[LAK on r2SCAN geometries] In-Ga-O in the amorphous phase (In:Ga at. ratio 2:1), In atom (bonded to 6 O at 2.10 to 2.33 Å), defect-free, melt-quenched sample 6 (remark: such values missed their lab check, which had only other elements; a learned potential made the glass): quadrupole coupling C_Q of ¹¹⁵In = 141 MHz
[DD-PBE0 on HSE06 geometries] wurtzite gallium nitride (P6_3mc, #186), Ag substitutional on Ga, charge +1, spin 3/2, about C3v symmetry, nucleus: Ga with 4 N at 1.93 to 1.96 Å, 3.24 Å from the atom with the most spin, mean of 3 alike (remark: the isotropic part lacks core polarization): isotropic ⁶⁹Ga hyperfine coupling a = -21.4 MHz, axial ⁶⁹Ga hyperfine coupling b (A∥ = a + 2b) = 0.84 MHz
[r2SCAN+rVV10] SiO2(101) (α-cristobalite, 4.9 single silanols/nm²), band of the Si-O stretch of OH bonded to Si (mixed with the bend of OH bonded to Si; motion of the slab's own bonds; the higher in wavenumber of 2 such; 2 modes per cell) at the reacting site after the step Hf-O-H* + SiMe3(NMe2) → Hf-O-SiMe3* + HNMe2 (earlier: HfCl4 binds at O-H and loses Cl as HCl, then H2O replaces the grafted group's Cl with OH, releasing HCl (three times)), cell area 1.6 nm² (remark: not checked against measurements; the product may have lower forms): infrared intensity (per cell, field normal to the surface) = 180 km/mol
[HSE06] interstitial oxygen near the interface of an Al2O3 layer on Ga-terminated GaAs(001), 1.4 Å into the amorphous Al2O3 from interface 2, the lower cation-terminated (001) face of GaAs against Al2O3, bonded to 1 Al + 1 O at charge 0, bonded to 1 Al + 1 Ga at charge -2 (remark: one site in one model): net spin moment (charge state -2) = 0.00 μB, length of the O atom's shortest bond, to Al (charge state -2) = 1.744 Å, intrinsic atomic orbital (IAO) charge of the O atom (charge state -2) = -0.88 e
[r2SCAN+rVV10] β-Si3N4(0001) with 6.0 NH2 and 6.0 NH per nm², band of the rock of NH2 bonded to Si (6 modes per cell) at the reacting site before the step N-H* + HfBr4 → N-HfBr3* + HBr, 1.5 nm² cell (remark: such values missed their lab check in r2SCAN+rVV10): harmonic wavenumber (intensity-weighted mean) = 880 cm-1, harmonic wavenumber with D in place of H = 708 cm-1
[ωB97M-V/C-PCM//B3LYP-D4] OH⁻ attack on an In(OH)2(H2O)-PH2 cluster representing InP with In–P bond rupture in aqueous medium, 1 M etchant, +4 explicit H2O, hydrolytic cleavage (remark: this method missed its lab check; the metal has fewer neighbors than in many solids, so may react far more easily than its film; the metal may hold too few waters; ωB97M-V's barriers on metals are below measured ones): Gibbs energy barrier at 25 °C (largest rise from the reactants or any minimum reached first) = 103.2 kJ/mol, log10 of the Eyring rate per bond in s⁻¹ (25 °C, 1 mol/L of etchant) = -5.3
[LAK on r2SCAN geometries] amorphous Ga2O3 (a-Ga2O3), O atom (of a hydroxyl; neighbours Ga at 1.85 Å (which has 5 O), Ga at 2.01 Å (6 O); H at 1.003 Å; 1.0 Å from the defect) at interstitial H (charge -1; as a hydroxyl; nearest metals Ga at 2.4 Å, Ga at 2.5 Å, Ga at 2.7 Å, Ga at 3.3 Å and Ga at 3.3 Å) (remark: such values missed their lab check; a learned potential made the glass; metals trap two of the electrons; includes a lasting rearrangement of the glass; the sign means little, as η is near 1): quadrupole coupling C_Q of ¹⁷O = 5.16 MHz, field-gradient asymmetry η = 0.99
[r²SCAN] Mo (Im-3m), ordered alloy with P on 1 of 16 Mo sites, neutral Mo15P cell of symmetry Pm-3m, in tension along [100], other stresses relaxed: strain energy (at 1% tensile strain) = 1.5 meV/atom, strain energy (at 2.5% tensile strain) = 9.2 meV/atom, strain energy (at 5% tensile strain) = 34.8 meV/atom, strain energy (at 7.5% tensile strain) = 73.2 meV/atom, strain energy (at 10% tensile strain) = 121.4 meV/atom, strain energy (at 12.5% tensile strain) = 175.8 meV/atom
[PBEsol on HSE06 geometries] layer of SiO2 on top of Si3N4, Si dangling bond (backed by three N) with Sb in place of the Si (charge +1; spin moment 1 μB; 6.7 Å into the amorphous Si3N4 from the interface; nearest its centre are Sb at 0.0 Å, N at 2.0 Å and N at 2.0 Å) in a stack (remark: atoms' shifts narrowly missed their lab check; one small model of the interface): initial-state Si 2p binding-energy shift caused by the defect (one atom 3.5 Å from the defect's centre, the higher in value of 2 sorts there) = 0.62 eV, initial-state N 1s binding-energy shift caused by the defect (one atom 3.5 Å from the defect's centre) = 0.45 eV, initial-state N 1s binding-energy shift caused by the defect (one atom 3.6 Å from the defect's centre) = 0.57 eV
[PBEsol] single platinum adatom supported on monolayer ZrS2 in the 1T phase (remark: the same calculation in r2SCAN+rVV10 missed its lab check on barriers): hopping diffusion barrier in the easiest direction = 0.731 eV
[r²SCAN] gallium antimonide (GaSb) (F-43m, #216), [11-2] shear on (111) at fixed hydrostatic p = 8 GPa, other σij relaxed, σ and ε taken with respect to the unsheared state at p: true shear stress (at 21% shear strain) = 3.23 GPa, true shear stress (at 24.5% shear strain) = 3.21 GPa, true shear stress (at 28% shear strain) = 3.07 GPa
[r²SCAN] amorphous In-Ga-Zn oxide (In:Ga:Zn = 2:3:1), In atom (bonded to 6 O; 3.44 Å from the defect) at an O vacancy holding one H (charge +1; as H on metal; the missing O was bonded to 2 In and 2 Ga; nearest metals Ga at 1.9 Å, In at 2.3 Å, Ga at 2.5 Å, In at 2.8 Å and Ga at 3.6 Å) (remark: not checked against measurements; a learned potential made the glass; without the cell's charged background, about 0.2 eV higher per unit of positive charge; with the core hole its sign may differ): initial-state In 1s binding-energy shift (relative to its element's mean in the defect-free film) = -0.04 eV, initial-state In 1s binding-energy shift (relative to the same atom without the defect) = 0.05 eV